DFT results

LiVP2Se6 (C2, monoclinic) by r2SCAN+rVV10 -> in-plane electron mass 4.2 m_e, electron DOS effective mass 3.3 m_e, effective conduction band density of states (300 K) 1.5e+20 cm⁻³, energy difference from the first conduction band to the next with the same spin 1.18 eV, energy of the opposite-spin conduction band minimum above the CBM 0.99 eV, effective mass of a hole (m*_h) 1.6 m_e
TlTaOCl4 (C2, monoclinic) by r2SCAN+rVV10 -> in-plane electron mass 0.68 m_e, electron DOS effective mass 3.0 m_e, effective conduction band density of states (300 K) 1.3e+20 cm⁻³, energy separation between the two lowest conduction bands 2.07 eV, effective mass of a hole (m*_h) 0.79 m_e, intralayer hole effective mass 0.59 m_e
C2H2AgClN2S2 (P212121, orthorhombic) by r2SCAN+rVV10 -> in-plane electron mass 2.3 m_e, electron DOS effective mass 5.0 m_e, effective conduction band density of states (300 K) 2.8e+20 cm⁻³, energy separation between the two lowest conduction bands 0.00 eV, effective mass of a hole (m*_h) 2.4 m_e, intralayer hole effective mass 1.6 m_e
MoO2Cl2 (Pmm2, orthorhombic) by r2SCAN+rVV10 -> in-plane electron mass 3.1 m_e, electron DOS effective mass 7.3 m_e, effective conduction band density of states (300 K) 5e+20 cm⁻³, energy separation between the two lowest conduction bands 0.73 eV, effective mass of a hole (m*_h) 1.7 m_e, intralayer hole effective mass 1.5 m_e